The (110) facet of Ti4Fe (I4/m) was studied in r²SCAN (remark: on (110), with the saddle 0.75 eV below the gas), where its r²SCAN barrier height Eb for dissociative chemisorption of gaseous H2O equals 0.00 eV. Within RPBE, the (110) facet of Cu12As4S13 (I-43m) is found to have a ΔE_N (RPBE) of 1.70 eV. Within r²SCAN, Rb3Au3In (C2/m) is found to have a total magnetic moment per atom of 0.0 μB per atom. ordered In0.25Ga1.75O3 (P-1) was studied in HSE06, where its theoretical band gap with SOC equals 3.93 eV, its D_calc equals 6.02 g/cm^3 and its energy above the convex hull of competing phases equals 7 meV atom⁻¹. Cs2AgNbS4 (Fddd) was studied in r²SCAN, where its total magnetic moment per atom equals 0.0 μB per atom. Bromine in an interstitial position in MgCdSi2P4 (I-4) was studied in r²SCAN, against HSE06's band edges, where its EC − ED equals 0.54 eV, its acceptor ionization energy equals 1.74 eV and its deepest defect transition level, from the nearer of the VBM and CBM equals 0.54 eV. Ba6Ga2O8(O2) (I4/m) was studied in derived from a search for surface states (r²SCAN), where its surface band gap as a percentage of the bulk gap at the semi-local level equals 91 %. CoRuAl2 (P4/mmm) was studied in r²SCAN, where its D_calc equals 7.16 g/cm^3, its energy above the convex hull of competing phases equals 10 meV atom⁻¹, its cohesion energy equals 5.18 eV/atom and its total density of states (TDOS) at EF equals 0.37 per eV per atom. Within r²SCAN, the (201) facet of Ta3Si2 (P4/mbm) is found to have a workfunction of 4.5 eV. TiW2Re (Immm) was studied in r²SCAN, where its shear modulus G equals 132 GPa and its elastic modulus (E) equals 342 GPa. HfSnTe4 (Cmc21) was studied in r²SCAN, where its energy separation between the highest and second-highest valence bands at the VBM k-point equals 0.57 eV. Ga(SH)S (Pna21) was studied in HSE06, where its theoretical smallest direct gap equals 3.68 eV. Sr2MnSn2O8 (C2/m) was studied in r²SCAN+U, where its total magnetic moment per atom equals 0.0 μB per atom. BaCaCl4 (P2/c) was studied in r²SCAN+rVV10, where its atomic volume equals 30 Å³ per atom. Within r²SCAN, GaNb(PO4)2(SO4) (Cc) is found to have a total magnetic moment per atom of 0.0 μB per atom. Within r²SCAN, Al (Fm-3m) is found to have a ΔEf of 0.0 eV/atom. Within the study of adsorption in HSE06 (starting from r²SCAN's structures), the (31-1) surface of Zr4Zn2S (C2/m) is found to have a H adsorption energy (HSE06) of -1.27 eV, a N adsorption energy (HSE06) of -3.04 eV and a HSE06 adsorption energy of H relative to that of N of 1.77 eV. rock-salt ZrO (Fm-3m) (no spin) was studied in r²SCAN, where its ΔEf equals -2.4 eV/atom. DyNiSi (Pnma) was studied in r²SCAN, where its ΔEf equals -0.8 eV/atom. MgTiN2 (R-3m) (ion: Cu, by: interstitial, directions: 1) was studied in a search for hops corrected in HSE06 (with a learned potential, which alone relaxed some or all structures) (remark: here with no correction for the supercell's size), where its HSE06 migration barrier of interstitial Cu along the lowest-energy path equals 0.856 eV. TaFePd6 (P4/mmm) was studied in r²SCAN, where its elongation ratio of the Wulff shape equals 1.02, its flatness of the Wulff construction equals 1, its weighted surface energy γ̄ (Wulff shape) equals 1.91 J/m^2, its formation energy ΔEf for a 5 nm crystallite equals -0.124 eV/atom and its sphericity of the Wulff shape equals 0.95. The (331) surface of Co2FeSi (Fm-3m) was studied in r²SCAN, where its specific surface energy equals 2.6 J/m^2. Within r²SCAN, ZrNbAg (P4/nmm) is found to have a total magnetic moment per atom of 0.0 μB per atom. Within r²SCAN, Ho2Ge2O7 (Fd-3m) is found to have an atomic volume of 11 Å³ per atom.